| crystal | symmetry | theory | result |
|---|---|---|---|
| Sr2CrMoO6 | C2/m | r2SCAN+U | relative change in cell parameter a (%) for a relative volume change of 1% 0.32; Δb/b (%) per 1% ΔV/V 0.36; percent change in lattice parameter c per 1% change in volume 0.33 |
| ScRhSi | Pnma | DFT (r2SCAN) | relative change in cell parameter a (%) for a relative volume change of 1% 0.40; Δb/b (%) per 1% ΔV/V 0.31; percent change in lattice parameter c per 1% change in volume 0.28 |
| MgZnO2 | R-3m | DFT (r2SCAN) | relative change in cell parameter a (%) for a relative volume change of 1% 0.34; percent change in lattice parameter c per 1% change in volume 0.33 |
| CaAu2F12 | P-4m2 | r2SCAN+rVV10 | relative change in cell parameter a (%) for a relative volume change of 1% 0.30; percent change in lattice parameter c per 1% change in volume 0.41 |
| YAg3Te3 | R-3 | r2SCAN+rVV10 | relative change in cell parameter a (%) for a relative volume change of 1% 0.36; percent change in lattice parameter c per 1% change in volume 0.29 |
| pyrargyrite Ag3SbS3 | - | r2SCAN+rVV10 | relative change in cell parameter a (%) for a relative volume change of 1% 0.20; percent change in lattice parameter c per 1% change in volume 0.60 |
| BaAl4S7 | Pmn21 | DFT (r2SCAN) | relative change in cell parameter a (%) for a relative volume change of 1% 0.39; Δb/b (%) per 1% ΔV/V 0.30; percent change in lattice parameter c per 1% change in volume 0.31 |
| columbite TiO2 | - | DFT (r2SCAN) | relative change in cell parameter a (%) for a relative volume change of 1% 0.30; Δb/b (%) per 1% ΔV/V 0.43; percent change in lattice parameter c per 1% change in volume 0.28 |